[r²SCAN] Ta2SiC in P6_3/mmc, dilute Zr impurity: heat of solution of Zr = -1.42 eV, heat of solution of Zr at saturation = 0.63 eV, change of volume by one atom of Zr = 3.9 Å³
[a search for surface states (r2SCAN)] RhSbS in P2_13: theoretical reach of empty surface states into the gap = 0.31 eV, theoretical reach of filled surface states into the gap = 0.33 eV, theoretical part of the gap that surface states fill = 0.64 eV
[r2SCAN+rVV10] Sb3Te2S2(100) surface in C2/m (remark: perhaps lowered by a distortion): surface energy = 0.22 J/m2
[r²SCAN] Sc5Pd3 in P4/mmm: volume = 19.5 Å³/atom